According to hybrid DFT (HSE06), Al$_{2}$Se$_{3}$ [#33] (pressure: 1.5 GPa) has a calculated VBM–CBM gap of 1.8 eV. As measured, Al2Se3 (α) at ambient pressure has a band gap of 3.1 eV. According to AM05, CoPt$_{3}$ [#12] (90° spin spiral) has a calculated VBM–CBM gap of 0.0 eV. According to hybrid DFT (HSE06), Cs$_{6}$TeSO$_{8}$F$_{2}$ [#216] (-3% biaxial strain parallel to (111)) has a calculated VBM–CBM gap of 4.2 eV. At the DFT-PBEsol level, Lu$_{2}$Cu$_{2}$SrPbS$_{6}$ [#38] (uniaxial [100] strain of -0.75%) shows a calculated VBM–CBM gap of 1.4 eV. At the PBEsol+SOC level, V4SnC2Se [P-6m2] shows a calculated VBM–CBM gap of 0.0 eV. According to r2SCAN+rVV10, MoSnSe$_{4}$ [#44] has a calculated VBM–CBM gap of 0.0 eV. At the r2SCAN-L level, Zn$_{2}$MnPN$_{4}$ [#38] shows a calculated VBM–CBM gap of 0.3 eV. At the PBEsol+SOC level, NiPtCuAl3 [Pmm2] shows a calculated VBM–CBM gap of 0.0 eV. According to mTASK, YSc$_{2}$Pd$_{3}$ [#123] (pressure: 2.5 GPa) has a calculated VBM–CBM gap of 0.0 eV. At the B3LYP level, Cs$_{2}$AgAuCl$_{6}$ [#139] shows a calculated VBM–CBM gap of 1.5 eV. At the DFT (LDA) level, HfTi3V8N4 [I4mm] shows a calculated VBM–CBM gap of 0.0 eV. According to mBEEF, CrTe$_{2}$ [#12] (up-up-down magnetic order) has a calculated VBM–CBM gap of 0.0 eV.